ZrMoSiGe (space group Pmmm) by DFT (PBE) (remark: doubtful: it includes the strain energy of another functional's geometry) => formation energy -0.2 eV per atom
In2AsP (space group P2_1/m) by PET-MAD-S 1.6 (machine-learned potential) => elastic Debye temperature 256.2 K
L12 YPt3 (space group Pm-3m) by DFT (PBEsol) => lowest optical phonon at the zone centre (negative if imaginary) 124.0 cm⁻¹
CoPd (space group R-3m) by RPBE => magnetic moment 1.1 μB per atom; vs experimental value: CoPd (phase not stated): saturation moment per atom 1.16 μB